sodium titanium oxide (Na2Ti6O13) (C2/m, monoclinic), (20-1) slab / r2SCAN / surface formation energy: 0.8 J m⁻²
Cu6ZnFe2Ge3S12 (I-4, tetragonal), (114) slab / r2SCAN (remark: may be polar) / surface formation energy: 0.6 J m⁻²
zirconium aluminum nitride (Zr3Al2N) (P4132, cubic), (110) slab / r2SCAN / surface formation energy: 1.9 J m⁻²
lanthanum cobalt gallium oxide (La2CoGaO6) (R-3, rhombohedral), (10-14) slab, without spin polarization / r2SCAN+U / surface formation energy: 1.4 J m⁻²
AgReO4 (I41/a), (213) surface / r2SCAN / surface formation energy: 0.3 J m⁻²
NdBiAl2O6 (R3), (02-21) surface / r2SCAN+rVV10 / surface formation energy: 1.6 J m⁻²
Al2TeS2 (Cc, monoclinic), (010) slab / r2SCAN / surface formation energy: 0.4 J m⁻²
intermetallic Ba5Ga2Bi (I4/mcm, tetragonal), (102) slab / r2SCAN (remark: perhaps lowered by a distortion) / surface formation energy: 0.4 J m⁻²
potassium cadmium arsenide (K4CdAs2) (R-3m, rhombohedral), (0001) slab / r2SCAN / surface formation energy: 0.2 J m⁻²
Ca2Ge (Pnma), (102) surface / r2SCAN / surface formation energy: 0.8 J m⁻²
C40 TaSi2, (10-13) slab / r2SCAN+rVV10 / surface formation energy: 2.6 J m⁻²
Ti3Pt2Zn (Pmma), (101) surface / r2SCAN / surface formation energy: 2.1 J m⁻²
intermetallic Ca2Pd2In (C2/c, monoclinic), (11-3) slab / r2SCAN / surface formation energy: 0.9 J m⁻²
intermetallic BaCuSn2 (Cmcm, orthorhombic), (110) slab / r2SCAN / surface formation energy: 0.6 J m⁻²
Sc2IrGa (Fm-3m), (110) surface / r2SCAN / surface formation energy: 1.4 J m⁻²
calcium praseodymium silicide (CaPrSi3) (P21/m, monoclinic), (001) slab / r2SCAN / surface formation energy: 0.9 J m⁻²
samarium copper antimonide (SmCuSb2) (P4/nmm, tetragonal), (113) slab / r2SCAN / surface formation energy: 0.8 J m⁻²
zinc beryllium telluride (Zn3BeTe4) (P-43m, cubic), (210) slab / r2SCAN+rVV10 / surface formation energy: 0.6 J m⁻²
lanthanum indium oxide (La2InO) (Cmcm, orthorhombic), (111) slab / r2SCAN / surface formation energy: 0.7 J m⁻²
rubidium thallium niobium oxide (RbTl2NbO4) (Imm2, orthorhombic), (001) slab / r2SCAN / surface formation energy: 0.3 J m⁻²
intermetallic DyMgAl (P-62m, hexagonal), (0001) slab / r2SCAN / surface formation energy: 1.4 J m⁻²
Ti4CN (P21/c, monoclinic), (111) slab / r2SCAN / surface formation energy: 2.8 J m⁻²
intermetallic Sc4Pd2In5 (Pbam, orthorhombic), (210) slab / r2SCAN / surface formation energy: 1.1 J m⁻²
rubidium copper bromide (RbCuBr2) (Cmcm, orthorhombic), (110) slab / r2SCAN+rVV10 / surface formation energy: 0.3 J m⁻²